formula & symmetry & system & method & remark & NQCC of ⁶¹Ni [MHz] \\
\hline
silicon (Si) & - & defect pair of zinc at a substitutional site and a nickel interstitial defect, charge 0, spin 1, about C3v symmetry, nucleus: Ni with 1 Zn at 2.30 Å and 6 Si at 2.48 to 2.59 Å, part of the defect and with the most spin & PBEsol on HSE06 geometries & not checked against measurements; the ground state is unsure & 7.01 \\
rutile TiO2 & P42/mnm & Ni on Ti's site, charge +1, spin 1/2, about C1 symmetry, nucleus: Ni with 6 O at 1.85 to 1.89 Å, part of the defect, 1.85 Å from the atom with the most spin & DD-PBE0 on HSE06 geometries & not checked against measurements; this charge is never the stable one; the ground state is unsure & -6.38 \\